DFT results

## PbSrTi2O6 in No. 99, -1.5% uniaxial strain along [110]
rVV10 results
volume: 12.5 Å³ per atom

## RhCo in No. 187
PBE results
density: 10.48 g/cm³
mean distance to the nearest neighbour: 2.599 Å
lattice constant a: 2.657 Å
lattice constant c: 4.195 Å
shortest distance from Rh to another atom: 2.599 Å